Formula, Space group, Case, Functional, Remark, Hole mass (harmonic mean over directions) [m_e]
CBr4N2S3, Pna21, at 1 GPa, r2SCAN+D4, doubtful, 2.596